Crystal, Symmetry, System, Method, Remark, Result
NbAgAu3, "Cm, monoclinic", -, PET-OMat-S (machine-learned potential), -, bulk modulus 136 GPa
ordered Hf2In0.5Al0.5, "P-6m2, hexagonal", -, DFT-HSE06, -, bulk modulus 115 GPa
Ta2SnVS8, "Pmm2, orthorhombic", -, HSE06+D3(BJ), -, formation energy per atom -0.9 eV/atom
Mg2SnS3O, "Cm, monoclinic", -, r2SCAN+D3(BJ), without LO-TO splitting, highest optical phonon frequency at Γ 581 1/cm
TaNi2Si2, "I4/mmm, tetragonal", on the lattice of HfNi2Si2, MACE-MPA-0 (machine-learned potential), without LO-TO splitting, highest optical phonon frequency at Γ 488 1/cm
FrLaO2, "P6_3/mmc, hexagonal", on the lattice of FrYO2, r2SCAN+D3(BJ)-ATM, -, calculated VBM–CBM gap 3.3 eV
CaYCuAl, "F-43m, cubic", -, DFT-PBEsol, -, mean atomic volume 22 Å^3/atom
Sn4Ge7Pb, P3m1, -, GFN1-xTB (tight binding), -, bulk modulus 58 GPa
TaAlCu4, "F-43m, cubic", -, DFT-PBEsol, -, ν_VRH 0.354; longitudinal wave velocity of the polycrystalline aggregate 5.034 km/s; isotropic aggregate VS 2.391 km/s; θD^el 341.0 K
In2GaP2Sb, "I-4m2, tetragonal", at 1 GPa, DFT-r2SCAN, -, volumetric strain -1.531 %
Ca2Rh3Zn, "R-3m, rhombohedral", -, DFT-HSE06, -, formation energy per atom -0.5 eV/atom
TaV3C2N2, P3m1, -, MS0, -, DOS near EF (about ±0.2 eV) 0.684 states/eV per atom
Mg4RhAg, "P4/mmm, tetragonal", -, PET-OMAD-S (machine-learned potential), -, mean atomic volume 18 Å^3/atom
In2GaAs2Sb, "P-3m1, trigonal", +1.12% shear strain between [0001] and [1-100], DFT-r2SCAN, -, mean distance to the closest neighbouring atom 2.792 Å; minimum first-shell distance around Sb 3.054 Å; distance from antimony to the furthest atom in its first coordination sphere 3.089 Å
tetragonal ZrOS, P4/nmm, -, SOGGA11-X, -, calculated minimum vertical band gap 3.413 eV
Na2SrS2, "P-3m1, trigonal", -, DD-r2SCANH, -, calculated VBM–CBM gap 5.0 eV